Simulation summary

At the HSE12 level, a film with its surfaces parallel to the (110) planes of Zn$_2$Ni$_3$La (about 12 Å thick (on the ordered crystal's own axes)) shows a calculated band gap of 0.00 eV.
At the SCAN level, substitutional niobium on the tantalum site (Nb$_\text{Ta}$) in tetragonal TaTiGe (I4/mmm) (1 in 10) shows a near-Fermi-level density of states (DOS, window half-width ≈ 0.4 eV) of 0.578 states/eV per atom.
At the rVV10 level, an isolated sheet of monoclinic MoZrTe$_4$ (Cm) (2 layers) shows a cleaving energy of 0.51 J/m^2.
At the vdW-DF-C09 level, hexagonal Ir$_6$ScSi$_4$ (P$\bar{6}$m2) shows a near-Fermi-level density of states (DOS, window half-width ≈ 0.4 eV) of 0.354 states/eV per atom.